DFT results

[DFT-HSE06] TmBS3 [#176]: mass per unit volume = 4.16 g/cm³, formation energy with respect to competing phases = 132 meV atom⁻¹
[r²SCAN+rVV10] TlCr2F7 [#12]: mass per unit volume = 5.03 g/cm³, formation energy with respect to competing phases = 36 meV atom⁻¹, E_coh = 4.49 eV atom⁻¹
[DFT-r2SCAN] AlF3 [#227]: mass per unit volume = 2.50 g/cm³, formation energy with respect to competing phases = 20 meV atom⁻¹, E_coh = 5.41 eV atom⁻¹ [measured: AlF3 (R-3c): cohesive energy = 5.35 eV per atom (heats of formation); AlF3 (trigonal, R-3c): density = 3.1 g/cm³]
[DFT-PBEsol] Pb3Mo2F12 [#174]: mass per unit volume = 5.53 g/cm³
[r²SCAN+rVV10] Mg6BiSb3 [P3m1]: mass per unit volume = 4.54 g/cm³, formation energy with respect to competing phases = 7 meV atom⁻¹, E_coh = 2.62 eV atom⁻¹
[DFT-PBE] orthorhombic perovskite SmScO3: mass per unit volume = 6.25 g/cm³, formation energy with respect to competing phases = -1 meV atom⁻¹
[r²SCAN+rVV10] Hf2SnTeSe4 [#156]: mass per unit volume = 6.84 g/cm³, formation energy with respect to competing phases = 59 meV atom⁻¹, E_coh = 4.94 eV atom⁻¹, total density of states (TDOS) at EF = 0.13 per eV per atom
[r²SCAN+rVV10] CsBSe3 [P21/c]: mass per unit volume = 4.48 g/cm³, formation energy with respect to competing phases = -11 meV atom⁻¹, E_coh = 3.74 eV atom⁻¹
[r²SCAN+rVV10] Th3Pt3Sb4 [#156]: mass per unit volume = 10.42 g/cm³, formation energy with respect to competing phases = 506 meV atom⁻¹, E_coh = 5.62 eV atom⁻¹, total density of states (TDOS) at EF = 0.28 per eV per atom
[DFT-PBE] ScNiGe [#139]: mass per unit volume = 4.94 g/cm³, formation energy with respect to competing phases = 349 meV atom⁻¹, E_coh = 4.67 eV atom⁻¹, total density of states (TDOS) at EF = 0.87 per eV per atom
[DFT-r2SCAN] TlBr3 [#214]: mass per unit volume = 4.04 g/cm³, formation energy with respect to competing phases = 17 meV atom⁻¹, E_coh = 2.10 eV atom⁻¹
[DFT-PBE] ordered W0.5Mo0.5B [#109]: mass per unit volume = 11.99 g/cm³, formation energy with respect to competing phases = -7 meV atom⁻¹, E_coh = 7.25 eV atom⁻¹, total density of states (TDOS) at EF = 0.32 per eV per atom